Simulation summary

At the rigid-ion Morse (force field) level, rhombohedral GeMg2O6Ti (space group R3) (+3.6% biaxial strain in the (0001) plane) shows a total energy per atom referenced to zero strain of 33.69 meV/atom and an average in-plane stress (σxx + σyy)/2 (tensile > 0) of 13.96 GPa. According to GFN1-xTB (tight binding), NTi (+0.8% uniaxial strain along [001]) has a total energy per atom referenced to zero strain of 0.581 meV/atom and a uniaxial stress σ (positive in tension) of 2.079 GPa.